## wurtzite GaN (space group P6_3mc), nitrogen on the gallium site (N_{Ga}), net spin 0 μB at charge +2 and 1 μB at charge +1, in a metastable form at charge +1
HISS results
remark: a lower electronic state was found; such barriers missed their lab check, and real ones can be far lower
classical e⁻ capture barrier (CCD curve crossing, q_initial = +2): 1.16 eV
nonradiative electron capture barrier in the Marcus approximation, charge state +2 before capture: 0.73 eV
Eb,p (classical, CC diagram, q = +1 before capture): 0.03 eV
Eb (Marcus), hole capture, q = +1: 0.02 eV

## alpha-Al2O3 (space group R-3c), iridium dopant on an aluminum site (Ir_{Al}), net spin 1 μB at charge +1 and 0 μB at charge 0
r²SCAN results
remark: such barriers missed their lab check, and real ones can be far lower
Eb,p (classical, CC diagram, q = 0 before capture): 0.19 eV
Eb (Marcus), hole capture, q = 0: 0.18 eV

## beta-Si3N4, yttrium dopant on a silicon site (Y_{Si}), net spin 1 μB at charge -2 and 0 μB at charge -3, in a metastable form at charge -2
r²SCAN results
remark: one charge is never the lowest (negative U); from an extrapolated curve; such barriers missed their lab check, and real ones can be far lower
Eb,p (classical, CC diagram, q = -3 before capture): 1.85 eV

## diamond-cubic Ge (space group Fd-3m), Ga on Ge's site next to a vacancy of Ge, net spin 1 μB at charge -2 and 0 μB at charge -3
DD-r²SCAN results
remark: depends on the cell's size; such barriers missed their lab check, and real ones can be far lower
classical e⁻ capture barrier (CCD curve crossing, q_initial = -2): 0.01 eV
nonradiative electron capture barrier in the Marcus approximation, charge state -2 before capture: 0.03 eV

## monoclinic InGaZnO4 (space group P2/m), gallium–oxygen divacancy (V_{Ga}–V_{O}), with its cations ordered, on the O site with 2 Ga + 2 Zn neighbours at a mean 1.99 Å, net spin 1 μB at charge 0 and 0 μB at charge -1
DD-r²SCAN results
remark: such barriers missed their lab check, and real ones can be far lower
classical e⁻ capture barrier (CCD curve crossing, q_initial = 0): 0.17 eV
nonradiative electron capture barrier in the Marcus approximation, charge state 0 before capture: 0.25 eV
Eb (Marcus), hole capture, q = -1: 0.07 eV

## baddeleyite-type HfO2, barium dopant on a hafnium site (Ba_{Hf}), net spin 0 μB at charge 0 and 1 μB at charge -1
HSE results
remark: one charge is never the lowest (negative U); such barriers missed their lab check, and real ones can be far lower
classical e⁻ capture barrier (CCD curve crossing, q_initial = 0): 0.00 eV

## baddeleyite (ZrO2), rhodium dopant on a zirconium site (Rh_{Zr}), net spin 3 μB at charge +2 and 2 μB at charge +1
HSE results
remark: the same atoms are lower as another defect; the host also self-traps holes; such barriers missed their lab check, and real ones can be far lower
Eb,p (classical, CC diagram, q = +1 before capture): 0.09 eV

## 4H-SiC, silicon vacancy (V_{Si}), on the hexagonal site of Si, net spin 2 μB at charge 0 and 3 μB at charge -1, in a metastable form at charge 0
r²SCAN results
remark: may be a broken-symmetry spin state; such barriers missed their lab check, and real ones can be far lower
Eb,p (classical, CC diagram, q = -1 before capture): 0.50 eV
Eb (Marcus), hole capture, q = -1: 0.46 eV

## orthorhombic Si2N2O (space group Cmc2_1), silicon vacancy (V_{Si}), net spin 0 μB at charge -2 and 1 μB at charge -3, in a metastable form at charge -3
r²SCAN results
remark: a lower electronic state was found; the carrier changes its orbital on the way; one vibration describes it poorly; from an extrapolated curve; such barriers missed their lab check, and real ones can be far lower
classical e⁻ capture barrier (CCD curve crossing, q_initial = -2): 0.09 eV

## monoclinic Ga2O3, tellurium dopant on an oxygen site (Te_{O}), on the O site with 4 Ga neighbours at a mean 2.01 Å, net spin 0 μB at charge +6 and 1 μB at charge +5, in a metastable form at charge +5
r²SCAN results
remark: it has rearranged away from the named sites; the same atoms are lower as another defect; one charge is never the lowest (negative U); an unsure charge correction; from an extrapolated curve; such barriers missed their lab check, and real ones can be far lower
classical e⁻ capture barrier (CCD curve crossing, q_initial = +6): 0.06 eV
nonradiative electron capture barrier in the Marcus approximation, charge state +6 before capture: 0.03 eV

## monoclinic HfZrO4 (space group Pc), tungsten dopant on a hafnium site (W_{Hf}), net spin 1 μB at charge +1 and 2 μB at charge 0
HSE results
remark: the host also self-traps holes; from an extrapolated curve; such barriers missed their lab check, and real ones can be far lower
Eb,p (classical, CC diagram, q = 0 before capture): 1.80 eV

## diamond cubic Si (space group Fd-3m), Sn on Si's site next to interstitial H, net spin 0 μB at charge +1 and 1 μB at charge 0, in a metastable form at charge +1
DD-r²SCAN results
remark: one charge is never the lowest (negative U); such barriers missed their lab check, and real ones can be far lower
Eb,p (classical, CC diagram, q = 0 before capture): 0.00 eV
Eb (Marcus), hole capture, q = 0: 0.01 eV

## quartz (SiO2) (space group P3_221), osmium dopant on a silicon site (Os_{Si}), net spin 3 μB at charge -1 and 2 μB at charge -2, in a metastable form at charge -1
r²SCAN results
remark: such barriers missed their lab check, and real ones can be far lower
classical e⁻ capture barrier (CCD curve crossing, q_initial = -1): 0.13 eV
nonradiative electron capture barrier in the Marcus approximation, charge state -1 before capture: 0.05 eV
Eb (Marcus), hole capture, q = -2: 2.49 eV

## zincblende InP (space group F-43m), phosphorus vacancy (V_{P}), net spin 0 μB at charge +3 and 1 μB at charge +2
HSE results
remark: one charge is never the lowest (negative U); from an extrapolated curve; such barriers missed their lab check, and real ones can be far lower
classical e⁻ capture barrier (CCD curve crossing, q_initial = +3): 0.14 eV

## C (space group Fd-3m), As on C's site, net spin 0 μB at charge +1 and 1 μB at charge 0
HSE results
remark: from an extrapolated curve; such barriers missed their lab check, and real ones can be far lower
classical e⁻ capture barrier (CCD curve crossing, q_initial = +1): 0.07 eV

## wurtzite AlN (space group P6_3mc), beryllium dopant on an aluminum site complexed with an aluminum vacancy (Be_{Al}–V_{Al}), net spin 0 μB at charge 0 and 1 μB at charge -1
HSE results
remark: the spin is unsure; may be a broken-symmetry spin state; such barriers missed their lab check, and real ones can be far lower
Eb,p (classical, CC diagram, q = -1 before capture): 0.25 eV
Eb (Marcus), hole capture, q = -1: 0.34 eV